Computed values

## MgRh2Bi4 (10-11) surface (space group R-3m, No. 166), 11.6 Å slab
MACE-MPA-0 (machine-learned potential) results
surface energy σ: 0.5 J/m2

## V4NiGa (010) surface (space group Cmmm, No. 65), 12.4 Å slab
r2SCAN results
surface energy σ: 3.5 J/m2